Simulation summary

Formula, Space group, Functional, Remark, Lowest Γ-point phonon frequency excluding acoustic modes (imaginary reported as negative) [1/cm]
Fe8Pt intermetallic, I4/mmm, PET-OMat-S (machine-learned potential), -, 95.70
palladium nickel telluride Pd2NiTe6, P-31m, PBEsol, -, 75.75
Zr2Ag4Zn3 intermetallic, Fmmm, SevenNet-l3i5 (machine-learned potential), -, 47.35
Sn3Ti2S6Se4, C2/m, rVV10, -, 32.08
Mg2La3In4, C2/m, PBEsol, -, 34.78
Sn2ZrS4Se2, C2/m, PET-MAD-S 1.6+D3(BJ) (machine-learned potential), -, 50.98
AuZn2Ga intermetallic, P4/mmm, PBEsol, -, 66.33
AlRbSbH, R3m, PBEsol, -, 68.87
MnAl5 intermetallic, P6322, PBEsol, -, 138.0
Ti2TaRh3 intermetallic, P4/mmm, PBEsol, -, 75.91
Cu2HfSe2Te, C2/m, PET-OMat-S (machine-learned potential), -, 41.43
Ag5Cu2 intermetallic, C2/m, PBEsol, -, 77.35
HfAuN, Pmmn, PBEsol, -, 52.14
LaNiGa intermetallic, P63/mmc, PBEsol, -, 69.13
Fe2Ni intermetallic, Pnma, EAM (force field), doubtful: it relaxed to a cell whose proportions differ from the given one's by over 8%, 116.8
cadmium mercury sulfide CdHg2S3, Imm2, PBEsol, -, 26.80
Sc2CoIn intermetallic, P4/mmm, PBEsol, -, 106.4
cesium gallium chloride CsGaCl3, P-1, PBEsol, -, 33.76
MnRh2Sb, I4/mmm, PBEsol, -, 100.5
manganese tin fluoride Mn2SnF6, P-31m, PBEsol, -, 71.53
Ca3Pt2In3 intermetallic, P-62m, PET-OMat-S (machine-learned potential), -, 40.82
YScPd4Sn2 intermetallic, R-3m, PBEsol, -, 54.86
cesium cadmium thallium chloride CsCdTlCl6, P312, PBEsol, -, 41.21
CaMg4La5 intermetallic, P4/mmm, PET-OMat-S (machine-learned potential), -, 36.28
FeIr2Pd intermetallic, R-3m, PBEsol, -, 69.83
lithium lutetium telluride LiLuTe2, P-3m1, PET-MAD-S 1.6 (machine-learned potential), -, 97.18
K2TeBr4I2, C2/m, PBEsol, -, 24.61
Al2InAs2Sb, I-4m2, SevenNet-l3i5 (machine-learned potential), -, 58.49
zirconium titanium molybdenum carbide ZrTiMo2C4, C2/m, PBEsol, -, 137.8
TaMo6, I4/mmm, PBEsol, -, 84.85
Mn2Fe5Co intermetallic, R3m, r2SCAN, -, 79.94
manganese iron arsenide MnFeAs, F-43m, r2SCAN, doubtful, 203.7